Formula & Space group & Case & Functional & Work function [eV] \\
\hline
half-Heusler HfRuSb & - & (100) face, top layer half a plane of Ru, then HfSb & DFT-r2SCAN & 3.7 \\
hexagonal Sr$_2$Pt$_3$In$_4$ intermetallic & P$\bar{6}$2m & (21$\bar{3}$0) face, top layer Sr, then SrIn & DFT-r2SCAN & 3.1 \\
Ti5Ge & Cmmm & (010) surface, ending in Ti over Ti and Ti & DFT-r2SCAN & 4.1 \\
PtSbSe & P213 & (111) surface, ending in half a plane of Se over Sb & DFT-r2SCAN & 5.1 \\
monoclinic Hf$_5$N$_2$ (hafnium nitride) & C2/c & (301) face, top layer Hf$_5$N$_2$, then Hf$_5$N$_2$ & DFT-r2SCAN & 3.2 \\
hexagonal Mn$_3$Sn$_2$Ge (manganese tin germanide) & P6/mmm & (10$\bar{1}$1) face, top layer half a plane of Mn, then Sn & DFT-r2SCAN & 4.2 \\
GdRh3B2 & P6/mmm & (0001) surface, ending in 3 Rh over GdB2 & DFT-r2SCAN & 4.7 \\
hexagonal CaAgBi intermetallic & P6$_3$mc & (10$\bar{1}$2) face, top layer Ag, then Bi and 2 Ca & r²SCAN+rVV10 & 3.4 \\